First-principles data

AlVO4 (aluminium vanadate) (P-1, #2) | r2SCAN | first-neighbor distance r(V–O): 1.64 Å | first-neighbor distance r(Al–O): 1.78 Å